1. orthorhombic CaAgIn [#44]: r²SCAN elastic constant (C44) 20.3 GPa, elastic constant (C55) 22.4 GPa, elastic constant (C66) 17.4 GPa
2. Nb2O2(SO4)3 [Pna21]: r²SCAN elastic constant (C11) 100 GPa, elastic constant (C12) 54.8 GPa, elastic constant (C13) 10.7 GPa, elastic constant (C22) 105 GPa, elastic constant (C23) 17.9 GPa, elastic constant (C33) 47.7 GPa
3. orthorhombic Ni<sub>3</sub>RuSi<sub>2</sub> [#26]: r²SCAN elastic constant (C11) 352 GPa, elastic constant (C12) 177 GPa, elastic constant (C13) 190 GPa, elastic constant (C22) 379 GPa, elastic constant (C23) 180 GPa, elastic constant (C33) 292 GPa
4. hexagonal Mg<sub>4</sub>Cu<sub>3</sub> [#191]: r²SCAN elastic constant (C11) 150 GPa, elastic constant (C12) 60.0 GPa, elastic constant (C13) 24.9 GPa, elastic constant (C33) 126 GPa, elastic constant (C44) 32.1 GPa
5. tetragonal YAu<sub>2</sub>Zn<sub>4</sub> [#136]: r²SCAN elastic constant (C11) 105 GPa, elastic constant (C12) 98.2 GPa, elastic constant (C13) 92.6 GPa, elastic constant (C33) 161 GPa, elastic constant (C44) 28.4 GPa, elastic constant (C66) 22.9 GPa
6. triclinic Sr<sub>3</sub>Si<sub>2</sub>B<sub>6</sub>O<sub>16</sub> [#2]: r²SCAN elastic constant (C11) 214 GPa, elastic constant (C12) 50.5 GPa, elastic constant (C13) 56.5 GPa, elastic constant (C22) 138 GPa, elastic constant (C23) 51.4 GPa, elastic constant (C33) 207 GPa
7. monoclinic C<sub>14</sub>H<sub>8</sub>N<sub>2</sub>O<sub>2</sub> [#14]: r²SCAN+rVV10 elastic constant (C44) 6.5 GPa, elastic constant (C55) 4.3 GPa, elastic constant (C66) 16.4 GPa, elastic constant (C15) -0.7 GPa, elastic constant (C25) 0.2 GPa, elastic constant (C35) 0.9 GPa
8. triclinic nickel orthophosphate [#2]: r²SCAN+U elastic constant (C44) 55.8 GPa, elastic constant (C55) 44.7 GPa, elastic constant (C66) 57.3 GPa, elastic constant (C14) -18.2 GPa, elastic constant (C15) 25.0 GPa, elastic constant (C16) 7.6 GPa
9. BiNiO3 [R3]: r²SCAN+U elastic constant (C11) 243 GPa, elastic constant (C12) 125 GPa, elastic constant (C13) 91.8 GPa, elastic constant (C33) 166 GPa, elastic constant (C44) 66.1 GPa, elastic constant (C14) -3.0 GPa
10. triclinic C<sub>12</sub>H<sub>14</sub>N<sub>2</sub>O<sub>3</sub> [#2]: r²SCAN+rVV10 elastic constant (C44) 5.0 GPa, elastic constant (C55) 7.4 GPa, elastic constant (C66) 6.7 GPa, elastic constant (C14) -1.0 GPa, elastic constant (C15) 5.2 GPa, elastic constant (C16) 0.9 GPa
11. monoclinic GaAl<sub>2</sub>Te<sub>3</sub> [#12]: r²SCAN+rVV10 elastic constant (C11) 28.5 GPa, elastic constant (C12) 16.7 GPa, elastic constant (C13) 11.0 GPa, elastic constant (C22) 77.3 GPa, elastic constant (C23) 8.1 GPa, elastic constant (C33) 56.6 GPa
12. monoclinic Ba<sub>4</sub>Zn<sub>3</sub>Ga<sub>2</sub> [#12]: r²SCAN elastic constant (C44) 12.5 GPa, elastic constant (C55) 16.8 GPa, elastic constant (C66) 14.9 GPa, elastic constant (C15) 0.9 GPa, elastic constant (C25) -0.8 GPa, elastic constant (C35) 5.4 GPa
13. monoclinic Ca<sub>2</sub>PtSn<sub>3</sub> [#8]: r²SCAN elastic constant (C44) 26.0 GPa, elastic constant (C55) 24.0 GPa, elastic constant (C66) 26.4 GPa, elastic constant (C15) 2.8 GPa, elastic constant (C25) 14.2 GPa, elastic constant (C35) 2.1 GPa
14. ZrPt6Zn [P4/mmm]: r²SCAN elastic constant (C11) 326 GPa, elastic constant (C12) 185 GPa, elastic constant (C13) 196 GPa, elastic constant (C33) 320 GPa, elastic constant (C44) 111 GPa, elastic constant (C66) 100 GPa
15. Ca2CuGe2 [C2/m]: r²SCAN elastic constant (C46) 6.4 GPa
16. orthorhombic La<sub>2</sub>CoRu<sub>2</sub> [#71]: r²SCAN elastic constant (C11) 141 GPa, elastic constant (C12) 97.9 GPa, elastic constant (C13) 65.1 GPa, elastic constant (C22) 136 GPa, elastic constant (C23) 68.3 GPa, elastic constant (C33) 128 GPa
17. La2WO6 [Pmn21]: r²SCAN elastic constant (C11) 195 GPa, elastic constant (C12) 97.1 GPa, elastic constant (C13) 84.5 GPa, elastic constant (C22) 203 GPa, elastic constant (C23) 99.7 GPa, elastic constant (C33) 198 GPa
18. triclinic Ag<sub>3</sub>AuIn<sub>3</sub>O<sub>8</sub> [#2]: r²SCAN elastic constant (C11) 183 GPa, elastic constant (C12) 61.7 GPa, elastic constant (C13) 63.1 GPa, elastic constant (C22) 156 GPa, elastic constant (C23) 61.8 GPa, elastic constant (C33) 223 GPa
19. Sr4IrZn3 [Pmm2]: r²SCAN elastic constant (C11) 64.7 GPa, elastic constant (C12) 15.7 GPa, elastic constant (C13) 24.2 GPa, elastic constant (C22) 49.0 GPa, elastic constant (C23) 27.0 GPa, elastic constant (C33) 35.5 GPa
20. EuGe2-type strontium digermanide: r²SCAN elastic constant (C11) 105 GPa, elastic constant (C12) 33.6 GPa, elastic constant (C13) 30.3 GPa, elastic constant (C33) 76.4 GPa, elastic constant (C44) 41.6 GPa, elastic constant (C14) -17.5 GPa
21. Ti2FeB2 [Cmmm]: r²SCAN elastic constant (C44) 119 GPa, elastic constant (C55) 204 GPa, elastic constant (C66) 125 GPa
22. C8H6AgN3 [#14]: r²SCAN+rVV10 elastic constant (C44) 18.3 GPa, elastic constant (C55) 3.4 GPa, elastic constant (C66) 4.3 GPa, elastic constant (C15) 0.4 GPa, elastic constant (C25) -1.7 GPa, elastic constant (C35) 0.6 GPa
23. orthorhombic TlHgCl<sub>3</sub> [#62]: r²SCAN+rVV10 elastic constant (C11) 22.5 GPa, elastic constant (C12) 15.1 GPa, elastic constant (C13) 18.9 GPa, elastic constant (C22) 23.8 GPa, elastic constant (C23) 20.7 GPa, elastic constant (C33) 43.5 GPa
24. Cu2SeS3 [Pm]: r²SCAN elastic constant (C11) 150 GPa, elastic constant (C12) 51.3 GPa, elastic constant (C13) 75.5 GPa, elastic constant (C22) 113 GPa, elastic constant (C23) 62.2 GPa, elastic constant (C33) 104 GPa